W(CO)6 adsorbate on a bare m-HfO2(001) slab, coverage 0.95 per nm², intact
functional: r2SCAN+rVV10
remark: the surface is metastable, as it has a lower form; a bond of the surface opens
E_def,surf: 4.26 eV
adsorbate deformation energy: 3.46 eV
adsorbate-slab interaction energy, excluding deformation energies: -10.05 eV
E_ads,nl (nonlocal dispersion part of the adsorption energy): -0.59 eV

SiMe3(NMe2) adsorbed on bare Si(111), with adatoms and rest atoms (2×2), coverage 0.65 per nm², intact
functional: r2SCAN+rVV10
E_def,surf: 0.12 eV
adsorbate deformation energy: 0.31 eV
adsorbate-slab interaction energy, excluding deformation energies: -1.98 eV
E_ads,nl (nonlocal dispersion part of the adsorption energy): -0.42 eV